DFT results

| Compound | Symmetry | Case | Method | Result |
|---|---|---|---|---|
| CoLa4Cl5 | C2/m, No. 12 | - | HSE06 | volume per atom 32.5 Å3/atom |
| Pt4SSe3Te4 | Pm, No. 6 | neutral Pt antisite on the Te site (site 3 of 4), 24-site supercell | MS1 | density of states within about 0.4 eV of the Fermi energy 0.260 states/eV per atom |
| In9Ga3SbSe11 | P-62m | middle pair | HSE12 | calculated largest eigenvalue gap in the neighborhood of the Fermi level 0.454 eV; calculated E_gap (HOMO-LUMO) 0.454 eV |
| Hf6NO | P-31c | Zr substituting for Hf, 8.33% Zr | mBEEF | density of states within about 0.4 eV of the Fermi energy 0.527 states/eV per atom |